Computed values

With PBEsol (partly with r2SCAN force constants) + T-matrix and Boltzmann transport, we obtain for C-site Se in 4H-carborundum (4H polytype, hexagonal (h) C site, neutral, 1e20 defects/cm³, averaged over directions) (remark: the same calculation in r2SCAN missed its lab check; from a small supercell, whose images affect the defect strongly) a k_L (T = 200 K) of 247 W/m·K, a k_L (T = 400 K) of 115 W/m·K and a k_L (T = 600 K) of 79.7 W/m·K.